{"compound": "LiMnRuBr6", "space_group": "P312", "method": "r2SCAN+U", "volume [Å^3/atom]": 27.2}